Compound	Symmetry	Method	Magnetic moment [Bohr magnetons per atom]
Rb2CeSnSe4	P2/m	r2SCAN+rVV10	0.00